Simulation summary

Within LDA, KRbCdFCl3 (Imm2) (remark: doubtful: the cell and its end members may not have kept one structure) is found to have a mixing energy relative to Rb2CdFCl3 and K2CdFCl3 in the Immm structure of -0.088 meV atom⁻¹.